DFT results

crystal; symmetry; theory; result
MnFe₃B₄; Pmm2, #25; DFT (PBEsol); "current-weighted carrier mean free path ℓ (300 K) 5.5 nm; current spin polarization (majority spin positive) 42 %"
Co₃CuN; Pm-3m, #221; DFT (PBEsol); "current-weighted carrier mean free path ℓ (300 K) 5.0 nm; current spin polarization (majority spin positive) 52 %"
NbFe6Ge6; P6/mmm; DFT (PBEsol); "current-weighted carrier mean free path ℓ (300 K) 1.2 nm; abs((j_↑ − j_↓)/(j_↑ + j_↓)) 0.0 %"
MnIr₅; P2/m, #10; DFT (PBEsol); "current-weighted carrier mean free path ℓ (300 K) 6.1 nm; abs((j_↑ − j_↓)/(j_↑ + j_↓)) 0.0 %"
Ni₅Pd₄; I4/mmm, #139; DFT (PBEsol); "current-weighted carrier mean free path ℓ (300 K) 65 nm; current spin polarization (majority spin positive) 83 %"
Gd2CCl; R-3m; DFT (PBEsol); "current-weighted carrier mean free path ℓ (300 K) 6.4 nm; current spin polarization (majority spin positive) 0.0 %"
ErFe₄B; P6/mmm, #191; DFT (PBEsol); "current-weighted carrier mean free path ℓ (300 K) 6.3 nm; current spin polarization (majority spin positive) 71 %"
ZrMnP; Pnma, #62; DFT (PBEsol); "current-weighted carrier mean free path ℓ (300 K) 4.0 nm; current spin polarization (majority spin positive) -26 %"